ScPb2TaS6 in Fm-3m
functional: DFT (PBEsol)
E_form: -0.81 eV per atom